Computed values

According to r2SCAN+rVV10, La₃AsP₂ in P3̄m1, trigonal has a mean atomic volume of 28.3 Å3/atom.
At the r²SCAN level, AgNa₇Si₄O₁₂ in P1, triclinic shows a mean atomic volume of 12.9 Å3/atom.
At the r²SCAN level, perovskite CuNdO₃ in Pnma, orthorhombic shows a mean atomic volume of 11.3 Å3/atom.
According to HSE, ZrSc₅Ge₃Se₃ in Cm, monoclinic has a mean atomic volume of 20.7 Å3/atom.